crystal & case & functional & remark & Ru-P distance in the transition state (breaking bond) [Å] & magnitude of the transition state's imaginary frequency (rigid slab) [cm-1] & net Bader charge on the adsorbate in the transition state [e] & zero-point correction to the forward barrier [eV] \\
\hline
the reaction RuH(PF3)2* → RuH(PF3)* + PF3* on Ru/Si-terminated CsCl-type RuSi(110) precovered with 12.3 Si per nm² & 0.97 nm² cell & rev-vdW-DF2 & the surface itself rearranges & 3.13 & 54 & -0.91 & -0.03 \\